First-principles data

compound, space group, theory, result
rhombohedral KNa2Au3P2, "R-3m, no. 166", DFT-LDA, formation energy -0.42 eV per atom
hexagonal TaCo6Ge6, "P6/mmm, no. 191", HSE06 hybrid DFT, calculated band gap 0.00 eV